DFT results

- molybdenum (No. 229), substitutional-interstitial W-N pair (W on the Mo site), 108-site supercell, 3.93 Å apart, sharing 1 host neighbour, N beside 6 Mo: r2SCAN meta-GGA relaxation volume change ΔV_rel on pairing 0.0 Å3, max. displacement of a matrix atom 0.36 Å, net Bader charge of tungsten -0.17 e, minimum W-Mo distance 2.61 Å, off-centre shift of tungsten relative to its lattice site 0.06 Å, net Bader charge of nitrogen -1.51 e
- copper (No. 225), substitutional-interstitial Co-H pair (Co on the Cu site), 108-site supercell, 1.82 Å apart, sharing 4 host neighbours, H beside 5 Cu: r2SCAN meta-GGA relaxation volume change ΔV_rel on pairing -0.2 Å3, max. displacement of a matrix atom 0.05 Å, net Bader charge of cobalt 0.21 e, minimum Co-Cu distance 2.51 Å, off-centre shift of cobalt relative to its lattice site 0.03 Å, net Bader charge of hydrogen -0.30 e
- ruthenium metal (No. 194), B-H interstitial pair, 96-site supercell, 4.70 Å apart, sharing no host neighbours, B beside 6 Ru, H beside 6 Ru: r2SCAN meta-GGA relaxation volume change ΔV_rel on pairing 0.0 Å3, max. displacement of a matrix atom 0.13 Å, net Bader charge of boron -0.05 e, minimum B-Ru distance 2.02 Å, net Bader charge of hydrogen -0.20 e, minimum H-Ru distance 1.92 Å